DFT results

r²SCAN+rVV10 run on LiCsO (P2_1/m) finished: E_form = -1.6 eV atom⁻¹
r²SCAN+rVV10 run on Sc2ICl2 (C2/m) finished: mean atomic volume = 25 Å^3/atom
an optimally tuned hybrid (PBE-based, with a spin-orbit correction) run on Ti2SrO5 (Pmmn) finished: calculated energy difference ΔE_g between the smallest direct and fundamental band gaps using the optimally tuned (OT) hybrid = 0.00 eV
DFT-r2SCAN run on Al2PdLu (Cmcm) finished: calculated band gap = 0.0 eV